| Compound | Space group | Case | Method | Remark | Result |
|---|---|---|---|---|---|
| Nb2MoCN2 | P-6m2 | In substituting for Mo, 1 in 4 | DFT (r2SCAN) | - | density of states N(E) averaged over approximately E_F ± 0.4 eV 0.355 states/eV per atom |
| WMo2S4Te2 | - | 2D sheet | PBE+rVV10L | - | electron affinity 3.70 eV |
| HfNbZr2Ti2N6 | Amm2, no. 38 | - | DFT (PBEsol) | - | volume 10.8 A^3/atom |
| Li2HgI4 | P-42m, no. 111 | neutral vacant Li site, 28-atom cell, from the pure elements | DFT-LDA | doubtful: it includes the strain energy of another functional's geometry | defect formation energy 3.44 eV |
| NiAs-type NiSe | - | (10-10) surface plane, 12.7 Å film | DFT-LDA | doubtful: it includes the strain energy of another functional's geometry | surface energy σ 0.98 J/m^2 |
| ScInAl2O6 | R3, no. 146 | - | MACE-MPA-0 (machine-learned potential) | - | volume 10.6 A^3/atom |
| ordered Sn0.75Ge0.25O2 | Immm, no. 71 | neutral Ge-on-Sn antisite (site 2 of 2), 24-atom cell | HSE06@PBE | - | calculated maximum gap around the Fermi energy 1.882 eV; calculated HOMO-LUMO energy gap ΔE_HL 1.882 eV |
| C14 TiFe2 | - | Mn-for-Ti substitution, 8.33% Mn | DFT (PBE) | doubtful | a 4.760 angstrom; c lattice constant 7.751 angstrom; average distance from the dopant site to its 16 nearest neighbors 2.801 angstrom; volumetric strain based on volume per atom -0.321 % |